Within LDA, FeCo4Si3 [Cmmm] (remark: doubtful) is found to have a highest zone-center phonon frequency of the computed cell of 480.5 1/cm, a MAE per atom (> 0 for easy axis) of -0.010 meV per atom, a magnetocrystalline anisotropy energy density (positive for an easy axis) of -0.168 MJ/m³ and a m_L (most magnetic element) of 0.006 μB.